First-principles data

At the LAK on r2SCAN geometries level, a Zn atom (bonded to 4 O and 1 H; to 4 O without the defect; 1.71 Å from the defect) at interstitial H (charge -1; as H on metal; nearest metals Zn at 1.6 Å, Zn at 1.7 Å, Zn at 2.9 Å, Zn at 3.1 Å and In at 3.3 Å) in low-density a-InGaZnO₄ model with ρ = 5.53 g·cm⁻³ (remark: such values missed their lab check; a learned potential made the glass; usually not the lowest form at this charge) shows a ⁶⁷Zn NQCC (C_Q) of -12.7 MHz.